| formula | symmetry | case | experiment | functional | remark | result |
|---|---|---|---|---|---|---|
| copper indium oxide (CuInO2) | P3m1 | (11-20)-oriented surface, 5.2 Å film | - | PBE | - | surface energy 0.60 J/m² |
| B27-TiB | - | Hf substituting for Ti (Hf_Ti), 1 in 16 | - | r2SCAN | - | density of states within about 0.4 eV of the Fermi level 0.486 states/eV per atom |
| scandium aluminum nitride (ScAlN2) | R-3m | (10-10)-oriented surface, 3.5 Å film | - | PBE | - | electron affinity 2.42 eV |
| In4AlAs2Sb3 | R3m | (11-20) surface, 6.8 Å film | - | HSEsol | - | calculated smallest direct gap 1.042 eV |
| InGaAsSb | R3m | (11-20) surface, 4.3 Å film | - | WC | doubtful: it includes the strain energy of another functional's geometry | surface energy 0.36 J/m² |
| WMoSe4 | Pmmn | sheet, 1 layer | - | LDA | - | electron effective mass 0.56 electron masses |
| gallium aluminum nitride (GaAl5N6) | P3m1 | neutral O interstitial (O_i), 48-atom cell | - | PBEsol | - | largest shift of a host atom 0.551 Å |
| Mg2ZnCdCl8 | P-1 | - | - | optB86b-vdW | doubtful: it includes the strain energy of another functional's geometry | energy of mixing from MgCdCl4 and MgZnCl4 in the C2/m structure 4.440 meV/atom |
| rhombohedral Cr2S3 | R-3 | Br substituting for S (Br_S), 1 in 18 | - | PET-OMat-S (machine-learned potential) | - | substitution energy 0.27 eV |
| cobalt nickel silicide (Co3Ni2Si10) | C2/m | (001)-oriented surface, 8.1 Å film | - | PBE | - | density of states within about 0.2 eV of the Fermi level 0.555 states/eV per atom |
| indium gallium nitride (InGa5N6) | Pm | neutral missing Ga atom (v_Ga) (site 2 of 5), 24-atom cell, from the pure elements | - | LDA | doubtful: it includes the strain energy of another functional's geometry | formation energy 7.76 eV |
| WSSe | P-3m1 | sheet, 2 layers | - | PBE+D3(BJ) | - | cleavage energy 0.62 J/m² |
| cerium silicide (CeSi) | Pnma | (010)-oriented surface, 3.8 Å film | - | PBEsol | - | magnetic moment 0.50 μB per atom |
| 3R-ZrCl2 | R3m | sheet, 3 layers | - | HSE06@PBE | - | calculated smallest direct gap 2.079 eV |
| AgAl3 | P4/mmm | neutral Al vacancy (next to 12 Al), under -1% of biaxial strain in the (001) plane, 32-atom cell | - | RPBE | doubtful: the k-mesh, or the interpolation on it, may be too coarse | density of states within about 0.4 eV of the Fermi level 0.362 states/eV per atom |
| Rh2O3(II)-type Al2O3 | - | neutral Li interstitial (Li_i), 40-atom cell, O-rich | - | PBE | - | formation energy 5.45 eV |
| rutile SnO2(001) surface | - | 6.5 Å film | SnO2 (P42/mnm): band gap = 3.5 eV (n-type electrode) | PBE | - | calculated smallest direct gap 0.791 eV |
| Li2FCl(11-20) surface | P3m1 | 10.7 Å film | - | optB88-vdW | - | surface energy 0.15 J/m² |
| SrBi2O6 | P-31m | (11-20) surface, 8.4 Å film | - | PBEsol | - | electron affinity 6.11 eV |
| magnesium cadmium zinc oxide (MgCdZn6O8) | Cm | - | - | PBE+D3 | - | electron effective mass 0.15 electron masses |
| Au-Sn compound AuSn3 | P4/mmm | (110)-oriented surface, 4.2 Å film | - | PBEsol | - | mean distance to the nearest neighbour 2.795 Å; distance between the film's outermost nuclei 2.055 Å; shortest distance between two atoms 2.740 Å |
| W3GeSi5 | Fmm2 | - | - | PBEsol | - | density of states within about 0.4 eV of the Fermi level 0.147 states/eV per atom |
| wurtzite GaN | P63mc | neutral H interstitial (H_i), under +2% of biaxial strain in the (0001) plane, 36-atom cell, Ga-rich | - | PBE | doubtful: it includes the strain energy of another functional's geometry | formation energy 2.83 eV |
| GaS | R-3m | sheet, 1 layer | - | PBE+D3(BJ) | - | formation energy -0.68 eV per atom |